HSE06 on r²SCAN+rVV10 geometries predicts that a T-phase (P42/nmc) ZrO<sub>2</sub> (110) film with 6 layers of metal ions and vacuum on both sides (indices for (a, b, c) = (3.6, 3.6, 5.2) Å, 3 H<sub>2</sub>O(ads) per 26 Å² on each side) (remark: not checked against measurements; some molecules are loosely bound and turn easily; sensitive to the arrangement of H; the k-mesh can miss a band edge) has a mean electron affinity χ of the two faces, referenced to the bulk conduction band minimum of 1.22 eV. r²SCAN+rVV10 predicts that a substrate-free film of 5 cation layers cut parallel to (11-20) from a wurtzite-type GaN crystal (P63mc) (clean surface) (remark: not checked against measurements; the k-mesh can miss a band edge) has a mean electron affinity χ of the two faces, referenced to the bulk conduction band minimum of 3.92 eV. r²SCAN+rVV10 gives a freestanding (111)-oriented Hf<sub>0.5</sub>Zr<sub>0.5</sub>O<sub>2</sub> thin film 8 cation layers thick, cut from the ferroelectric orthorhombic Pca2_1 phase (P ∥ c, alternating Hf/Zr planes, 4 H<sub>2</sub>O(ads)/45 Å² on each face) (remark: not checked against measurements; some molecules are loosely bound and turn easily; sensitive to the arrangement of H; the k-mesh can miss a band edge) an electron affinity (EA) based on the bulk conduction band edge, on the face with positive polarisation charge of 0.00 eV and an electron affinity from the bulk CBM at the negative polar surface of 4.33 eV. one-shot HSE06 on r²SCAN+rVV10 orbitals and geometries gives a freestanding (111)-oriented HfO<sub>2</sub> thin film 5 cation layers thick, cut from the ferroelectric orthorhombic Pca2_1 phase (P ∥ c, NH<sub>2</sub>⁻(ads) on the P+ face and H⁺(ads) on the P− face, 1 of each per 45 Å² cell) (remark: not checked against measurements; sensitive to the arrangement of H; the k-mesh can miss a band edge) an electron affinity (EA) based on the bulk conduction band edge, on the face with positive polarisation charge of 1.19 eV and an electron affinity from the bulk CBM at the negative polar surface of 1.04 eV.